Calculations on Ni on Al's site in amorphous HfAl2O5 with HSE06 (remark: this method failed its lab check; a learned potential made the glass) yield a standard deviation of the (+1/0) charge transition level above the VBM across sites of 0.31 eV, a standard deviation of the (0/-1) charge transition level above the VBM across sites of 0.26 eV and a standard deviation of the (-1/-2) charge transition level above the VBM across sites of 0.41 eV.
Calculations on Ru at an interstitial site ($\mathrm{Ru_{i}}$) in non-crystalline N-Si (42.9 at.% Si, balance N) with HSE06 (remark: this method failed its lab check in oxides; a learned potential made the glass) yield a standard deviation of the (+2/+1) charge transition level above the VBM across sites of 0.35 eV and a standard deviation of the (+1/0) charge transition level above the VBM across sites of 0.40 eV.
With HSE06, we obtain for Na at an interstitial site ($\mathrm{Na_{i}}$) in non-crystalline O$_{0.6667}$Ge$_{0.3333}$ (remark: this method failed its lab check; a learned potential made the glass; only 2 of 6 sites gave a value) a standard deviation of the (+1/0) charge transition level above the VBM across sites of 0.28 eV.
With HSE06, we obtain for Ti on Ta's site in amorphous Ta2O5 (remark: this method failed its lab check; a learned potential made the glass) a standard deviation of the (0/-1) charge transition level above the VBM across sites of 0.15 eV and a standard deviation of the (-1/-2) charge transition level above the VBM across sites of 0.31 eV.
Calculations on a W dopant on a Ti site ($\mathrm{W_{Ti}}$) in non-crystalline O$_{0.6667}$Ti$_{0.3333}$ with HSE06 (remark: this method failed its lab check; a learned potential made the glass) yield a standard deviation of the (+2/+1) charge transition level above the VBM across sites of 0.14 eV, a standard deviation of the (+1/0) charge transition level above the VBM across sites of 0.28 eV and a standard deviation of the (+2/0) charge transition level above the VBM across sites of 0.14 eV.
Calculations on Al at an interstitial site ($\mathrm{Al_{i}}$) in non-crystalline O$_{0.6667}$Hf$_{0.3333}$ with HSE06 (remark: this method failed its lab check; a learned potential made the glass) yield a standard deviation of the (+3/+2) charge transition level above the VBM across sites of 0.38 eV, a standard deviation of the (+2/+1) charge transition level above the VBM across sites of 0.22 eV and a standard deviation of the (+3/+1) charge transition level above the VBM across sites of 0.26 eV.
Calculations on Tl on In's site in amorphous InGaZnO4 with HSE06 (remark: this method failed its lab check; a learned potential made the glass; often metastable) yield a standard deviation of the (0/-1) charge transition level above the VBM across sites of 0.28 eV, a standard deviation of the (-1/-2) charge transition level above the VBM across sites of 0.47 eV and a standard deviation of the (0/-2) charge transition level above the VBM across sites of 0.38 eV.
Calculations on an In dopant on a Si site ($\mathrm{In_{Si}}$) in non-crystalline Si$_{0.4}$N$_{0.4}$O$_{0.2}$ with HSE06 (remark: this method failed its lab check in oxides; a learned potential made the glass) yield a standard deviation of the (0/-1) charge transition level above the VBM across sites of 0.41 eV.
Calculations on a Re dopant on a Si site ($\mathrm{Re_{Si}}$) in non-crystalline O$_{0.6364}$La$_{0.1818}$Si$_{0.1818}$ with HSE06 (remark: this method failed its lab check; a learned potential made the glass) yield a standard deviation of the (+3/+2) charge transition level above the VBM across sites of 0.38 eV, a standard deviation of the (+2/+1) charge transition level above the VBM across sites of 0.41 eV, a standard deviation of the (+1/0) charge transition level above the VBM across sites of 0.47 eV, a standard deviation of the (0/-1) charge transition level above the VBM across sites of 0.51 eV and a standard deviation of the (+2/0) charge transition level above the VBM across sites of 0.37 eV.